| Compound | Case | Functional | Shortest bond from adsorbate Br to surface Pd [Å] |
|---|---|---|---|
| HBr on unpassivated, bare Pd(111) | coverage 0.95 per nm², reacted: split into Br (on Pd) and H (on Pd), 1 Br-H bond opened | rev-vdW-DF2 | 2.56 |